{"compound": "gaseous B(OH)", "method": "ωB97M-V//PBE0-D3(BJ)", "ground-state spin multiplicity": 1}
{"compound": "gaseous MoHCl3(thf)2", "system": "thf: tetrahydrofuran", "method": "ωB97M-V//PBE0-D3(BJ)", "ground-state spin multiplicity": 3}
{"compound": "gaseous Al(CH2)(CH3)2", "method": "ωB97M-V//ωB97X-D3(BJ)", "ground-state spin multiplicity": 2}
{"compound": "gaseous [V(NCO)4]2", "method": "ωB97M-V//PBE0-D3(BJ)", "remark": "a ground state's spin is unsure", "ground-state spin multiplicity": 3}
{"compound": "gaseous HfI(NMe2)", "system": "name: (dimethylamido)iodohafnium", "method": "ωB97M-V//ωB97X-D3(BJ)", "ground-state spin multiplicity": 1}
{"compound": "gaseous AsCl2⁻", "system": "anion of: arsenic dichloride", "method": "ωB97M-V//ωB97X-D3(BJ)", "remark": "a ground state's spin is unsure", "ground-state spin multiplicity": 1}
{"compound": "gaseous IrOCl3", "system": "name: trichlorooxoiridium", "method": "ωB97M-V//ωB97X-D3(BJ)", "ground-state spin multiplicity": 1}
{"compound": "gaseous Ru(allyl)(CO)⁻", "system": "anion of: (allyl)(carbonyl)ruthenium", "method": "ωB97M-V//ωB97X-D3(BJ)", "remark": "a ground state's spin is unsure", "ground-state spin multiplicity": 1}